DFT results

- a-InZnO (In:Zn = 1:3), O atom (bonded to 4 Zn; 3.13 Å from the defect) at interstitial H (charge -1; as a hydroxyl; nearest metals Zn at 2.2 Å, Zn at 2.4 Å, Zn at 2.4 Å, In at 2.6 Å and Zn at 2.7 Å): DFT (r2SCAN) (remark: such values missed their lab check; a learned potential made the glass; it may ionize in a larger cell; metals trap two of the electrons, and in HSE06 such forms are almost never as stable as charge +1; includes a lasting rearrangement of the glass) ¹⁷O quadrupolar coupling constant C_Q -2.49 MHz, quadrupole asymmetry parameter η 0.24